| Formula | Space group | System | Functional | Remark | Result |
|---|---|---|---|---|---|
| wurtzite ZnSe | P63mc | Zr substituting for Zn, 1 in 24 | HSE06 | doubtful | cell spin magnetic moment 2 μ_B |
| zinc oxalate | P2_1/c, monoclinic | silver at the zinc position (Ag_Zn), on 1 of 4 sublattice sites | LDA | - | cell spin magnetic moment 1 μ_B; maximum local spin moment 0.450 μ_B |